{"formula": "TlLiCl4", "sg": "C2/m, no. 12", "xc": "r2SCAN+D4", "volume [Å³ per atom]": 24.3}
{"formula": "Mg3IrGa3Ge2", "sg": "P-62m", "xc": "MACE-MPA-0 (machine-learned potential)", "volume [Å³ per atom]": 18.1}
{"formula": "Ba3P2S8", "sg": "P-3m1, no. 164", "xc": "LDA", "volume [Å³ per atom]": 23.8}
{"formula": "Cs2N3Br", "sg": "P4/mbm, no. 127", "xc": "MACE-MPA-0 (machine-learned potential)", "volume [Å³ per atom]": 30.7}
{"formula": "ordered Cd0.2Hg0.4Zn0.4Te", "sg": "C2, no. 5", "xc": "HSE06", "volume [Å³ per atom]": 32.6}
{"formula": "AgMg3Sr4", "sg": "P4/mmm, no. 123", "xc": "r2SCAN", "volume [Å³ per atom]": 34.8}
{"formula": "Zn2AgLa", "sg": "Pnma, no. 62", "xc": "PBEsol", "volume [Å³ per atom]": 20.0}
{"formula": "Cd5ZnS4Te2", "sg": "Pmm2", "xc": "PET-OMat-S (machine-learned potential)", "volume [Å³ per atom]": 28.2}
{"formula": "TaSe4", "sg": "P4/mcc, no. 124", "xc": "MACE-MPA-0 (machine-learned potential)", "volume [Å³ per atom]": 23.0}
{"formula": "Ag3PSe4", "sg": "P-43m, no. 215", "xc": "PBEsol", "volume [Å³ per atom]": 24.3}
{"formula": "ordered CaMo0.5W0.5O4", "sg": "P2/c, no. 13", "xc": "r2SCAN", "volume [Å³ per atom]": 13.1}
{"formula": "RuTa3", "sg": "P4/mmm, no. 123", "xc": "PET-OMat-S (machine-learned potential)", "volume [Å³ per atom]": 17.1}
{"formula": "Zn2CuRu", "sg": "Fm-3m, no. 225", "xc": "PBEsol", "volume [Å³ per atom]": 12.7}
{"formula": "ordered In0.25Al0.75Sb0.25As0.75", "sg": "P1, no. 1", "xc": "PET-OMat-S (machine-learned potential)", "volume [Å³ per atom]": 26.5}
{"formula": "ordered Ta0.5Nb0.5W", "sg": "P4/mmm, no. 123", "xc": "PET-OMAD-S (machine-learned potential)", "volume [Å³ per atom]": 16.5}
{"formula": "Ga7AlIn4P6As6", "sg": "P1, no. 1", "xc": "PET-OMAD-S+D3(BJ) (machine-learned potential)", "volume [Å³ per atom]": 22.4}
{"formula": "Hg2CuBSe4", "sg": "C2, no. 5", "xc": "r2SCAN", "volume [Å³ per atom]": 22.5}
{"formula": "vacancy-ordered double perovskite SnCs2Br6", "xc": "r2SCAN", "volume [Å³ per atom]": 36.7}
{"formula": "GaAl4InTe3Se3", "sg": "Cm, no. 8", "xc": "rev-vdW-DF2", "volume [Å³ per atom]": 29.2}
{"formula": "Al3Cr2", "sg": "P4_132, no. 213", "xc": "r2SCAN", "volume [Å³ per atom]": 13.5}
{"formula": "ScBaTe3", "sg": "C2/m, no. 12", "xc": "PBEsol", "volume [Å³ per atom]": 35.2}
{"formula": "Sc6GeTe5", "sg": "C2/m", "xc": "r2SCAN", "volume [Å³ per atom]": 24.9}
{"formula": "SnPdAuAg", "sg": "F-43m, no. 216", "xc": "PBEsol", "volume [Å³ per atom]": 17.3}
{"formula": "Tl3AsSe2S", "sg": "Cm, no. 8", "xc": "PET-OMAD-S (machine-learned potential)", "volume [Å³ per atom]": 27.0}
{"formula": "Zn4Ni2Y", "sg": "I4/mmm, no. 139", "xc": "r2SCAN", "volume [Å³ per atom]": 14.5}
{"formula": "ordered In0.5Ga0.5As0.5Sb0.5", "sg": "P3m1, no. 156", "xc": "HSE06", "volume [Å³ per atom]": 28.6}
{"formula": "Pt5Ge2", "sg": "C2/c", "xc": "PET-MAD-S 1.6 (machine-learned potential)", "remark": "doubtful", "volume [Å³ per atom]": 16.0}
{"formula": "Bi3As5Te6", "sg": "Pm, no. 6", "xc": "SCAN+rVV10", "volume [Å³ per atom]": 28.4}
{"formula": "ordered BeGeP0.5As1.5", "sg": "C2, no. 5", "xc": "PBE0", "volume [Å³ per atom]": 19.0}
{"formula": "SrInGeH", "sg": "P3m1", "xc": "AM05", "volume [Å³ per atom]": 21.3}
{"formula": "Mg2CaSbAs", "sg": "P3m1, no. 156", "xc": "r2SCAN", "volume [Å³ per atom]": 25.9}
{"formula": "TaScO4", "sg": "I4_1/a, no. 88", "xc": "PBEsol", "volume [Å³ per atom]": 10.7}